Computed values

RuCoNiSi6 (P3m1) by PET-OMat-S (machine-learned potential) -> formation energy from the elements -0.4 eV per atom
ZnSn5O6 (P4mm) by r²SCAN+D3(BJ) -> formation energy from the elements -1.4 eV per atom
PbSnO2S (P4/mmm) by DFT-PBEsol -> formation energy from the elements -0.9 eV per atom
PtSe (P4_2/mmc) by SCAN -> formation energy from the elements -0.4 eV per atom